Computed values

formula  system  functional  remark  result
splitting of CH3NH* into CH3* + NH* on the mixed aluminum/cobalt-terminated CoAl(110) surface  -  harmonic transition-state theory on optB88-vdW//rev-vdW-DF2  the same calculation in rev-vdW-DF2 missed its lab check on barriers  log10 of the rate constant of the forward reaction in s⁻¹ at 200 °C -0.1; log10 of the rate constant of the forward reaction in s⁻¹ at 300 °C 2.2; log10 of the rate constant of the forward reaction in s⁻¹ at 400 °C 3.8; 300 °C reverse rate constant per site at unit coverages, log10(k/s⁻¹) -3.8
CH3C(CH)NCHCHNC(CH3)CH3* dissociation to CH3C(CH)NCHCHNC(CH2)CH3* + H* on the NiAl(110) surface exposing both Al and Ni  -  harmonic transition-state theory on rev-vdW-DF2  this method missed its lab check on barriers  log10 of the rate constant of the forward reaction in s⁻¹ at 200 °C 4.7; log10 of the rate constant of the forward reaction in s⁻¹ at 300 °C 6.1; log10 of the rate constant of the forward reaction in s⁻¹ at 400 °C 7.0; 300 °C reverse rate constant per site at unit coverages, log10(k/s⁻¹) 6.8
loss of one H atom from adsorbed CH3NH to the surface, forming CH3N* and H*, on Al-terminated RuAl(100)  -  harmonic transition-state theory on r2SCAN+rVV10//rev-vdW-DF2  the same calculation in rev-vdW-DF2 missed its lab check on barriers  log10 of the rate constant of the forward reaction in s⁻¹ at 200 °C 0.2; log10 of the rate constant of the forward reaction in s⁻¹ at 300 °C 2.6; log10 of the rate constant of the forward reaction in s⁻¹ at 400 °C 4.3; 300 °C reverse rate constant per site at unit coverages, log10(k/s⁻¹) 7.9
the reaction Ni(tmeda)Cl2* → Ni(CH3N(CH2)CH2CH2N(CH3)CH3)Cl2* + H* on Ni/Si-terminated NiSi(111) precovered with 2.6 Si per nm²  1.54 nm² cell, tmeda: tetramethylethylenediamine  harmonic transition-state theory on rev-vdW-DF2  this method missed its lab check on clean surfaces' barriers; an adsorbed state may be short-lived; may be too fast, as any rise to the separated fragments isn't counted  log10 of the rate constant of the forward reaction in s⁻¹ at 200 °C -5.4; log10 of the rate constant of the forward reaction in s⁻¹ at 300 °C -2.0; log10 of the rate constant of the forward reaction in s⁻¹ at 400 °C 0.4